Computed values

the aqueous cleavage of the Si-H bond of Si(OH)F2-H by OH⁻ (3 further explicit waters, etchant at 1 mol/L, associative path) was studied in ωB97M-V/C-PCM//B3LYP-D4 (remark: this method missed its lab check), where its ΔG of the product complex vs. separated reactants (25 °C) equals -144.3 kJ/mol.

the aqueous cleavage of the Si-Si bond of Si(OH)3-SiH3 (a cluster model of silicon) by water (helped by F⁻) (3 further explicit waters, etchant at 1 mol/L, associative path) was studied in r2SCAN-D4/SMD//B3LYP-D4 (remark: this method missed its lab check), where its ΔG of the product complex vs. separated reactants (25 °C) equals -106.5 kJ/mol.

Within LC-ωPBE-D3(BJ)/SMD//B3LYP-D4, Ge-Ge bond cleavage in Ge(GeH3)2(OH)-GeH3 (a cluster model of germanium) by OH⁻ in aqueous solution (3 further explicit waters, etchant at 1 mol/L, associative path) (remark: this method missed its lab check) is found to have a ΔG of the product complex vs. separated reactants (25 °C) of 22.4 kJ/mol.

the aqueous cleavage of the Si-N bond of Si(NH2)3-NHSiH3 (a cluster model of silicon nitride) by water (helped by F⁻) (3 further explicit waters, etchant at 1 mol/L, associative path) was studied in r2SCAN-D4/SMD//B3LYP-D4 (remark: this method missed its lab check), where its ΔG of the product complex vs. separated reactants (25 °C) equals -21.6 kJ/mol.

Within ωB97M-V/SMD//B3LYP-D4, the cleavage of the Ge–O bond by H2O2 (O–O bond retained) in water for the GeCl(OH)2-OGeH3 cluster model of GeO2 (3 further explicit waters, etchant at 1 mol/L, associative path) (remark: this method missed its lab check) is found to have a ΔG of the product complex vs. separated reactants (25 °C) of 42.2 kJ/mol.

the aqueous-phase hydrolysis of the Si-N linkage by H3O⁺ in the Si(CH3)2(NH2)-NHSiH3 cluster representing SiCN (3 further explicit waters, etchant at 1 mol/L, associative path) was studied in PBE0-D3(BJ)/SMD//B3LYP-D4 (remark: this method missed its lab check), where its ΔG of the product complex vs. separated reactants (25 °C) equals -60.2 kJ/mol.

Within LC-ωPBE-D3(BJ)/SMD//B3LYP-D4, the aqueous cleavage of the Si-As bond of SiH2(OH)-AsH2 (a cluster model of arsenic-doped silicon) by F⁻ (3 further explicit waters, etchant at 1 mol/L, associative path) (remark: this method missed its lab check) is found to have a ΔG of the product complex vs. separated reactants (25 °C) of -31.6 kJ/mol.

Within PBE0-D3(BJ)/SMD//B3LYP-D4, the Ge–H bond-breaking reaction between the OH⁻ anion and the Ge model cluster GeH(GeH3)(OH)-H with water as solvent (3 further explicit waters, etchant at 1 mol/L, associative path) (remark: this method missed its lab check) is found to have a ΔG of the product complex vs. separated reactants (25 °C) of 5.5 kJ/mol.

Within PBE0-D3(BJ)/SMD//B3LYP-D4, the scission of the Si-N bond of Si(NH2)3-N(SiH3)2 (a Si3N4 model cluster) by H2PO4⁻ in aqueous solution (3 further explicit waters, etchant at 1 mol/L, associative path) (remark: this method missed its lab check) is found to have a ΔG of the product complex vs. separated reactants (25 °C) of -66.7 kJ/mol.

the aqueous cleavage of the Si-Sn bond of SiF3-SnH3 (a cluster model of SiGeSn) by F⁻ (3 further explicit waters, etchant at 1 mol/L, associative path) was studied in DLPNO-CCSD(T)/CBS//B3LYP-D4 plus ωB97M-V/SMD solvation (remark: this method missed its lab check), where its ΔG of the product complex vs. separated reactants (25 °C) equals -111.5 kJ/mol.

the Si(OH)-Si + HF2⁻ reaction in water (Si-Si dimer bond cleavage, H-capped nine-atom Si(100) cage model of silicon) (3 further explicit waters, etchant at 1 mol/L, associative path) was studied in ωB97M-V/C-PCM//B3LYP-D4 (remark: this method missed its lab check), where its ΔG of the product complex vs. separated reactants (25 °C) equals -70.5 kJ/mol.

Zr–N bond cleavage in Zr(OH)3-NH2 (a cluster model of an oxidized zirconium nitride surface) by HF2⁻ in aqueous solution (3 further explicit waters, etchant at 1 mol/L, a path on which the metal first binds the new group) was studied in ωB97M-V/SMD//B3LYP-D4 (remark: this method missed its lab check; includes the metal's uptake of water; the metal may hold too few waters), where its ΔG of the product complex vs. separated reactants (25 °C) equals -149.4 kJ/mol.

Within r2SCAN-D4/SMD//B3LYP-D4, the aqueous cleavage of the Si-N bond of Si(OSi(OH)3)(OH)2-NHSiH3 (a cluster model of nitride with silica on it) by HF2⁻ (3 further explicit waters, etchant at 1 mol/L, associative path) (remark: this method missed its lab check) is found to have a ΔG of the product complex vs. separated reactants (25 °C) of -57.3 kJ/mol.

Within PBE0-D3(BJ)/SMD//B3LYP-D4, the aqueous cleavage of the Si-Si bond of Si(SiH3)(NH2)(OH)-SiH3 (a cluster model of silicon with nitrogen) by OH⁻ (3 further explicit waters, etchant at 1 mol/L, associative path) (remark: this method missed its lab check) is found to have a ΔG of the product complex vs. separated reactants (25 °C) of -92.1 kJ/mol.

hydrolytic scission, facilitated by aqueous H3PO4, of the silicon–nitrogen bond in SiH(NH2)2-NHSiH3 (a cluster representing hydrogen-rich nitride or polysilazane) (3 further explicit waters, etchant at 1 mol/L, associative path) was studied in LC-ωPBE-D3(BJ)/SMD//B3LYP-D4 (remark: this method missed its lab check), where its ΔG of the product complex vs. separated reactants (25 °C) equals -102.1 kJ/mol.

Within r2SCAN-D4/SMD//B3LYP-D4, HCl attack in aqueous solution that breaks the Si–Si bond of the silicon model compound SiH3-SiH3 (3 further explicit waters, etchant at 1 mol/L, its parts already together, direct path with no adduct) (remark: this method missed its lab check; a structure keeps a stray imaginary mode) is found to have a ΔG of the product complex vs. separated reactants (25 °C) of -22.0 kJ/mol.

Within ωB97M-V/SMD//B3LYP-D4, ethylenediamine-promoted hydrolytic cleavage of the Si–N bond of Si(OH)3-NHSiH3 (a cluster representing silicon nitride) in water (3 further explicit waters, etchant at 1 mol/L, associative path) (remark: this method missed its lab check) is found to have a ΔG of the product complex vs. separated reactants (25 °C) of -10.1 kJ/mol.

Si–O bond cleavage in Si(OH)3-OSi(OH)3 (a cluster model of SiO2) by HF in aqueous solution (3 further explicit waters, etchant at 1 mol/L, associative path) was studied in ωB97M-V/C-PCM//B3LYP-D4 (remark: this method missed its lab check), where its ΔG of the product complex vs. separated reactants (25 °C) equals 1.8 kJ/mol.

Within r2SCAN-D4/SMD//B3LYP-D4, Si–O bond cleavage in Si(OH)2F-OSi(OH)3 (a cluster model of SiO2) by HF in aqueous solution (3 further explicit waters, etchant at 1 mol/L, associative path) (remark: this method missed its lab check) is found to have a ΔG of the product complex vs. separated reactants (25 °C) of 7.3 kJ/mol.

Within ωB97M-V/C-PCM//B3LYP-D4, the aqueous cleavage of the Si-Si bond of SiH2(OH)-Si(OH)3 (a cluster model of silicon) by water (3 further explicit waters, in pure water, associative path) (remark: this method missed its lab check) is found to have a ΔG of the product complex vs. separated reactants (25 °C) of -117.9 kJ/mol.

attack by two HF(aq) on the SiN_x model cluster Si(NH2)3-NH2 with rupture of the Si–N bond (3 further explicit waters, etchant at 1 mol/L, its parts already together, associative path) was studied in r2SCAN-D4/SMD//B3LYP-D4 (remark: this method missed its lab check), where its ΔG of the product complex vs. separated reactants (25 °C) equals -128.1 kJ/mol.

the aqueous reaction of OH⁻ and N(CH3)4⁺ with Si(NH2)2(OH)-NHSiH3 (a model cluster for Si3N4) that breaks the Si–N bond (3 further explicit waters, etchant at 1 mol/L, its parts already together, associative path) was studied in PBE0-D3(BJ)/SMD//B3LYP-D4 (remark: this method missed its lab check), where its ΔG of the product complex vs. separated reactants (25 °C) equals -33.6 kJ/mol.

Within LC-ωPBE-D3(BJ)/SMD//B3LYP-D4, the aqueous Si(OH)F2-OSi(OH)3 + HF + H3O⁺ reaction (Si–O cleavage, SiO2 cluster model) (3 further explicit waters, etchant at 1 mol/L, its parts already together, associative path) (remark: this method missed its lab check) is found to have a ΔG of the product complex vs. separated reactants (25 °C) of 29.4 kJ/mol.

Within r2SCAN-D4/SMD//B3LYP-D4, the aqueous cleavage of the Ge-O bond of Ge(OH)3-OSi(OH)3 (a cluster model of SiGe's oxide) by H2O2 (keeping its O-O bond) (3 further explicit waters, etchant at 1 mol/L, associative path) (remark: this method missed its lab check) is found to have a ΔG of the product complex vs. separated reactants (25 °C) of 23.9 kJ/mol.

Within LC-ωPBE-D3(BJ)/SMD//B3LYP-D4, the aqueous cleavage of the Si-Si bond of SiH(OH)-SiH2 in the ring SiH(OH)(SiH2)3 (a cluster model of amorphous silicon) by OH⁻ (3 further explicit waters, etchant at 1 mol/L, associative path) (remark: this method missed its lab check) is found to have a ΔG of the product complex vs. separated reactants (25 °C) of -140.9 kJ/mol.

aqueous-phase scission of the silicon–oxygen bond in Si(OSiH3)2F-OSiH3 (a molecular model for SiO2) by the HF2⁻ ion (3 further explicit waters, etchant at 1 mol/L, associative path) was studied in PBE0-D3(BJ)/SMD//B3LYP-D4 (remark: this method missed its lab check), where its ΔG of the product complex vs. separated reactants (25 °C) equals 13.7 kJ/mol.

the aqueous oxidation of the Ga-P bond of Ga(OH)2(H2O)-PH2 (a cluster model of GaP) by HO2⁻ (3 further explicit waters, etchant at 1 mol/L, multistep oxidation) was studied in r2SCAN-D4/SMD//B3LYP-D4 (remark: this method missed its lab check; includes the metal's uptake of water; the metal may hold too few waters), where its ΔG of the product complex vs. separated reactants (25 °C) equals -390.6 kJ/mol.

the aqueous cleavage of the Si-N bond of Si(NH2)3-NHSi(NH2)3 (a cluster model of silicon nitride) by F⁻ (3 further explicit waters, etchant at 1 mol/L, associative path) was studied in r2SCAN-D4/SMD//B3LYP-D4 (remark: this method missed its lab check), where its ΔG of the product complex vs. separated reactants (25 °C) equals 34.9 kJ/mol.

Within PBE0-D3(BJ)/SMD//B3LYP-D4, the hydrolytic cleavage of the Si-C bond in aqueous SiF3-CH3 (a cluster representing a low-k OSG dielectric) (4 further explicit waters, in pure water, associative path) (remark: this method missed its lab check) is found to have a ΔG of the product complex vs. separated reactants (25 °C) of -51.9 kJ/mol.

Si–N bond cleavage in the silicon nitride cluster model Si(NHSiH3)2F-NHSiH3 by HF with acetic acid in aqueous solution (3 further explicit waters, etchant at 1 mol/L, its parts already together, associative path) was studied in PBE0-D3(BJ)/SMD//B3LYP-D4 (remark: this method missed its lab check), where its ΔG of the product complex vs. separated reactants (25 °C) equals -29.4 kJ/mol.

the aqueous cleavage of the Si-O bond of Si(OH)F2-OSiH3 (a cluster model of SiO2) by water (helped by H2SO4) (3 further explicit waters, etchant at 1 mol/L, its parts already together, associative path) was studied in ωB97M-V/C-PCM//B3LYP-D4 (remark: this method missed its lab check), where its ΔG of the product complex vs. separated reactants (25 °C) equals 36.6 kJ/mol.

Within ωB97M-V/C-PCM//B3LYP-D4, the aqueous cleavage of the Si-O bond of Si(OH)2-O in the ring Si(OH)2O(Si(OH)2O)2 (a cluster model of strained SiO2) by acid hydrolysis with H3O⁺ (3 further explicit waters, etchant at 1 mol/L, associative path) (remark: this method missed its lab check; probably too high, as the hydronium must stay beside the bond) is found to have a ΔG of the product complex vs. separated reactants (25 °C) of 41.1 kJ/mol.